{"formula": "ilmenite CdSnO3", "sg": "R-3", "xc": "WC", "conduction-band effective mass [mₑ]": 0.16}
{"formula": "AgIO3 (silver iodate)", "sg": "P63", "xc": "PBE", "conduction-band effective mass [mₑ]": 1.19}
{"formula": "LaScO3 (lanthanum scandate)", "sg": "P21/m", "xc": "PBEsol", "conduction-band effective mass [mₑ]": 0.74}
{"formula": "GaBAl6N8", "sg": "F-43m", "xc": "PBEsol", "conduction-band effective mass [mₑ]": 0.43}
{"formula": "Sb4S3Te3", "sg": "P21/m", "xc": "r2SCAN+D3(BJ)", "conduction-band effective mass [mₑ]": 0.23}
{"formula": "Mg2Zn4S3Te3", "sg": "Cm", "xc": "vdW-DF-C09", "conduction-band effective mass [mₑ]": 0.18}
{"formula": "GeCrTe3", "sg": "R-3", "xc": "r2SCAN+D3(BJ)", "conduction-band effective mass [mₑ]": 0.36}
{"formula": "Sn2Ge2S3Te", "sg": "Pm", "xc": "PBEsol", "conduction-band effective mass [mₑ]": 0.35}